First-principles data

Task: estimate the optB88-vdW//rev-vdW-DF2 result for MoOCl4 adsorbed on Mo(110) precovered with 5.3 Cl per nm² (1.12 nm² cell) (remark: the same calculation in rev-vdW-DF2 missed its lab check on clean surfaces; the layer rearranges into a higher form than its reference, and a lower one may exist; it may split as it lands; an adsorbed state may be short-lived).
Answer: weakening of adsorption relative to the clean surface (positive if weaker) 1.50 eV